Computed values

MgMnTeO6 [P312], at 600 K / r2SCAN+U / median group velocity of heat-carrying phonons along the direction of highest thermal conductivity: 3.0 km s⁻¹ / median lifetime of phonons carrying heat along the best-conducting direction: 4.5 ps
PrTaO4 [P21/c], at 300 K / r2SCAN / median speed of the phonons responsible for heat conduction along the hardest heat-flow direction: 1.4 km s⁻¹ / median lifetime of heat-carrying phonons along the direction of lowest thermal conductivity: 3.3 ps